Computed values

C (Fd-3m), Ni on C's site, in its lowest form at each charge | DFT (r2SCAN) (remark: the spin is unsure) | relaxation volume ΔV_rel of the 0 charge state 8.3 Å³ | strain derivative of the formation energy in charge state 0 under tensile biaxial strain in the (001) plane -416 meV/% | dE_f/dε for uniaxial stress ∥ [110] (ε > 0 in tension, q = 0, min. over orientations) -249 meV/% | maximum ∂E_form/∂ε over orientations, uniaxial tension along [110] with lateral relaxation, charge state 0 -161 meV/%
amorphous InGaZnO_x (In/Ga/Zn molar ratio 4/2/3), O atom (bonded to 2 In, 1 Ga and 1 Zn; 3.08 Å from the defect) at interstitial H (charge -1; as H on metal; nearest metals In at 1.8 Å, Zn at 1.8 Å, Ga at 2.8 Å, In at 2.9 Å and Zn at 3.0 Å) | DFT (r2SCAN) (remark: such values missed their lab check; a learned potential made the glass; usually not the lowest form at this charge) | ¹⁷O NMR quadrupolar coupling parameter C_Q 2.33 MHz | quadrupole asymmetry parameter η 0.20
interstitial Be solute atom in hydrogenated amorphous silicon carbonitride SiCN:H (39% H), Fermi level at the middle of the band gap | r2SCAN+rVV10 on r2SCAN geometries (remark: not checked against measurements; the glass is a bond-switching model; no lower charge was tried) | thermodynamically stable charge state 0.00 e
gas-phase reaction Ga(acac)3 + NH3 → Ga(NH2)(acac)2 + Hacac, acac: acetylacetonato | r2SCAN-D4//PBE0-D3(BJ) (remark: not checked against measurements) | molar enthalpy of reaction, Δ_rH_m, at 298 K 91.2 kJ/mol
low-density amorphous structure of InGaZnO4 at 5.53 grams per cubic centimetre, Ga atom (bonded to 4 O; 3.74 Å from the defect) at an O vacancy holding one H (charge +1; as H on metal; the missing O was bonded to 1 Ga and 2 Zn; nearest metals Ga at 1.7 Å, Zn at 2.0 Å, Ga at 3.0 Å, Zn at 3.1 Å and Ga at 3.7 Å) | DFT (r2SCAN) (remark: such values missed their lab check; a learned potential made the glass; the sign means little, as η is near 1) | ⁷¹Ga QCC (C_Q) -12.5 MHz | quadrupole asymmetry parameter η 0.97
LaCl2 + I⁺ + 2e⁻ channel in the electron ionization of gas-phase LaCl2I | B2GP-PLYP-D3(BJ)//ωB97X-D3(BJ) (remark: not checked against measurements; includes a large, rough spin-orbit shift) | thermochemical reaction threshold ΔE(0 K) 14.18 eV
hydroxylated α-Al2O3(0001) with 15.3 bridging OH/nm², reaction O-H* + Hf(NEtMe)4 → O-Hf(NEtMe)3* + HNEtMe (first ligand exchange), 1.37 nm² supercell | r2SCAN+rVV10 (remark: other bonds change too) | Hf-O internuclear distance across the new bond in the optimized product structure 2.02 Å
clean Ru(0001) surface, reaction [C2H3O2]* + HfI4 → I* + [C2H3O2]HfI3* at a full inhibitor layer of acetic acid (bound by AcOH → C2H3O2* + ½ H2; 7.6 per nm²), 10 Pa gas pressure, 1.57 nm² cell | transition-state theory on optB88-vdW//r2SCAN+rVV10 (remark: not checked against measurements; a chelated product may be lower; a product has no bond to the surface, and might desorb; with estimated vibrations) | log10 of the site-normalized net reaction rate in s⁻¹ at 150 °C, with competing channels neglected -17.8 | log10 of the site-normalized net reaction rate in s⁻¹ at 250 °C, with competing channels neglected -14.6 | log10 of the site-normalized net reaction rate in s⁻¹ at 350 °C, with competing channels neglected -12.4
w-Al0.67Sc0.33N with Be at 12.5% of the metal sites and charge-balancing vacancies at 4.17% of the N sites, zero stress, one Al26Sc16Be6N46 SQS supercell, coherent switching path through the planar layered-hexagonal structure | DFT (PBEsol) (remark: the same calculation in r2SCAN+rVV10 missed its lab check; real films switch at far lower fields) | intrinsic switching field from the maximum slope of the energy path, forward 9.8 MV/cm | intrinsic coercive field for backward switching, from the steepest slope of the energy path 9.4 MV/cm
wurtzite-structure GaN with 50% of its cation sites occupied by Sc, (0001) film, +3% epitaxial strain, one Ga24Sc24N48 SQS supercell | r2SCAN+rVV10 | Ga effective coordination number 3.9 | average first-shell bond length of Ga 1.982 Å | Sc effective coordination number 4.2 | average first-shell bond length of Sc 2.127 Å | N effective coordination number 4.0 | average first-shell bond length of N 2.044 Å
bare Cu(100) following oxygen adsorption, 15.8 × 10¹⁴ cm⁻² O added, removal of one surface atom as Cu(g), 1.01 nm² supercell | RPBE//r2SCAN+rVV10 (remark: not checked against measurements; a rebuilt layer, which a real surface needn't reach; an upper bound; r2SCAN+rVV10's magnetism here may be an artefact) | energy required for removal at the least strongly held site found, any ligands being taken from the surface 3.55 eV
hexagonal boron nitride, point defect V_{N}, at the measured lattice, charge 0, spin 1/2, about Cs symmetry, nucleus: N with 3 B at 1.44 to 1.48 Å, 2.81 Å from the atom with the most spin, mean of 2 alike | r2SCAN on HSE06 geometries | quadrupolar coupling constant C_Q for nitrogen-14 0.87 MHz | site spin magnetisation (Voronoi-cell integration) 0.002 electrons
amorphous SiO2 with 4.1 OH per nm², reaction [C5H9O2]* + Ru(EtCp)2 → EtCp* + [C5H9O2]Ru(EtCp) (Ru(EtCp)2 = bis(ethylcyclopentadienyl)ruthenium) at a full inhibitor layer of pivalic acid (bound by tBuCOOH + OH* → C5H9O2* + H2O; 2.8 per nm²), less one molecule per cell,, 1.45 nm² cell, gas at 10 Pa | transition-state theory on HSE06-D3(BJ)//r2SCAN+rVV10 (remark: not checked against measurements; from a constrained structure, not a true saddle; one patch of a glass that a learned potential made; the slab has a lower form; with estimated vibrations) | log10 of the rate constant from the adsorbed state in s⁻¹ at 250 °C -41.6
gas-phase dissociation GaCpMe2 → GaCpMe + CH3 | ωB97M-V//ωB97X-D3(BJ) (remark: not checked against measurements) | ΔE_diss(0 K) 3.11 eV
c-indium sesquioxide, C diffusing interstitially, path: the lowest for long-range travel, charge +4 | DFT (r2SCAN) (remark: a rival form or path lies close; not checked against measurements) | migration barrier at a hydrostatic volumetric strain of -1.5% 1.743 eV | migration barrier at a hydrostatic volumetric strain of +1.5% 1.781 eV | migration energy at -2% biaxial strain in the (001) plane for the most favorable orientation 1.628 eV | migration energy at +2% biaxial strain in the (001) plane for the most favorable orientation 1.625 eV | migration energy at -1% strain under uniaxial stress along [110], most favorable orientation 1.710 eV | migration energy at +1% strain under uniaxial stress along [110], most favorable orientation 1.750 eV
a-HfO2 (6.7 OH/nm²), reaction OH* + PhSH → SPh* + H2O (PhSH = benzenethiol), surface cell area 1.19 nm² | rev-vdW-DF2//r2SCAN+rVV10 (remark: r2SCAN+rVV10 missed its lab check on barriers; an approximate top, which may be no true saddle; one patch of a glass that a learned potential made) | activation barrier from the adsorbed state 0.11 eV | ΔE‡ relative to the separated reactants -0.79 eV
dissociation of SiHI* into SiH* and I* on the Si-terminated TiSi(210) surface (lattice parameters b < c < a) | r2SCAN+rVV10//rev-vdW-DF2 (remark: the same calculation in rev-vdW-DF2 missed its lab check; the saddle has no imaginary mode on a rigid slab) | activation energy from the adsorbed reactant 0.27 eV
cyclo[C(CH2CH3)CH2CH2CH2CH2CH2](ads) on Mo(111) | rev-vdW-DF2 (remark: this method missed its lab check) | formation energy ΔE_f with respect to gaseous CH4 and H2 4.81 eV
wurtzite Al0.75Sc0.25N with Y on 16.7% of the cation sites, stress-free, one quasi-random Al28Sc12Y8N48 cell, uniform polarization reversal through the layered hexagonal structure | r2SCAN+rVV10 | ½ΔP on switching, c-axis component 100.3 μC/cm² | mean anion–cation relative displacement 1.019 Å | average dynamical charge per anion along the switching path -3.02 e
CoIn3 (P42/mnm, no. 136), DFT-r2SCAN optimised crystal structure | r2SCAN + SOC + Boltzmann transport with a constant relaxation time (remark: the same calculation in r2SCAN missed its lab check on Hall coefficients for a constant mean free path; the mean Hall coefficient's sign depends on the scattering that is assumed) | ordinary R_H (B ∥ a, B → 0, 295 K) -0.973 ×10⁻¹⁰ m³/C | low-field ordinary Hall coefficient R_H at 295 K for B ∥ c -13.5 ×10⁻¹⁰ m³/C | orientationally averaged weak-field ordinary Hall coefficient at 295 K -5.15 ×10⁻¹⁰ m³/C
dissociative electron ionisation of isolated Rh(CO)3(NO) (products: Rh(CO)2(NO), CO⁺, 2 e⁻) | B2GP-PLYP-D3(BJ)//ωB97X-D3(BJ) (remark: not checked against measurements) | thermochemical reaction threshold ΔE(0 K) 15.60 eV
the reaction Al(CH3CH(CH2)CH3)3Cl* → Al(CH3CH(CH2)CH3)2Cl* + CH3CH(CH2)CH3* on Al/Rh-terminated RhAl(110) | harmonic transition-state theory on r2SCAN+rVV10//rev-vdW-DF2 (remark: the same calculation in rev-vdW-DF2 missed its lab check on barriers) | decadic logarithm of the forward rate coefficient in s⁻¹ at 200 °C 8.5 | decadic logarithm of the forward rate coefficient in s⁻¹ at 300 °C 9.3 | decadic logarithm of the forward rate coefficient in s⁻¹ at 400 °C 9.9
(0001) surface of AlN with three quarters of the outermost aluminum atoms bonded to OH and the remainder to H2O, band of the O-H stretch of hydrogen-bonded OH bonded to Al (one mode per cell), 1.0 nm² surface cell | DFT (PBEsol) (remark: the slab has an unscreened polarization field) | harmonic wavenumber 3483 cm-1
bare NiAl(110), W atom (in Cl4W; bonded to 4 Cl, and to Ni and Al of the surface) of reacted WCl6 (split into Cl4W (on Al and Ni) and 2 × Cl (on Al and Ni)), coverage 1.08 per nm² | r2SCAN on r2SCAN+rVV10 geometries (remark: other products may be lower) | net Bader charge of the tungsten atom in the ground state 1.43 e | Bader charge on W in the core-hole state, including the charge of the hole 0.97 e | screening electrons gained by the adsorbate with the core hole (Bader count, which overstates charge transfer) 1.33
LaF3(s) (P-3c1), etch reaction LaF3(s) + Hacnac(g) → LaF2(acnac)(g) + HF(g) (acnac = 4-iminopent-2-en-2-olate) | RPBE//r2SCAN+rVV10 (remark: only r2SCAN+rVV10 has a lab check's verdict) | overall reaction energy per removed atom 2.56 eV
a-InZnO (In:Zn = 1:3), Zn atom (bonded to 4 O; 3.82 Å from the defect) at interstitial H (charge -1; as H on metal; nearest metals Zn at 1.7 Å, In at 1.9 Å, Zn at 2.6 Å, Zn at 2.8 Å and Zn at 3.2 Å) | LAK on r2SCAN geometries (remark: such values missed their lab check; a learned potential made the glass; usually not the lowest form at this charge) | ⁶⁷Zn quadrupolar coupling constant C_Q 33.4 MHz
(111) surface of iridium with one adatom, reaction Ir(acac)2* + Hacac(g) → Ir(acac)3* + 0.5 H2(g) at the added Ir atom (originally bonded to 3 Ir), 1.59 nm² supercell | rev-vdW-DF2//r2SCAN+rVV10 (remark: not checked against measurements; a state may be metastable) | reaction energy of the ligand's uptake -0.93 eV
HCl(ads) on β-Si3N4(0001), surface termination 6.0 OH/nm² + 6.0 NH/nm², not dissociated, surface concentration 0.67E14 cm-2 | RPBE-D3//r2SCAN+rVV10 (remark: not checked against measurements; the surface is metastable, as it has a lower form) | adsorption energy (negative if bound) -0.29 eV
glassy GeO2, reaction Ge-O + H2 → Ge-H + H-O of one molecule with one Ge-O bond, lowest identified by screening such bonds | PBE0-D3(BJ) on r2SCAN+rVV10 geometries (remark: the same calculation in r2SCAN+rVV10 missed its lab check on reaction energies; a learned potential made the glass; reducing the cations instead may be far more favourable) | net reaction energy E_rxn (reference: molecule in vacuum and empty glass matrix, negative values favorable) -0.80 eV
the gas-phase dissociation SiH2(SMe) → SiH(SMe) + H | B2GP-PLYP-D3(BJ)//ωB97X-D3(BJ) (remark: not checked against measurements) | ΔE_diss(0 K) 2.22 eV
ZrAl3 (I4/mmm), (101) surface, outer planes as cut: Zr/Al/Zr/Al at depths of 0.0/0.5/0.9/1.4 Å, axes: 4.0 × 4.0 × 17.3 Å | optB88-vdW//rev-vdW-DF2 (remark: not checked against measurements) | surface formation energy (at mid-range chemical potentials) 2.2 J/m2
VSi2 (P6222), (11-22) surface, outer planes as cut: VSi2/VSi2/VSi/Si at depths of 0.0/0.3/1.5/1.6 Å | optB88-vdW//rev-vdW-DF2 (remark: not checked against measurements) | surface formation energy 2.2 J/m2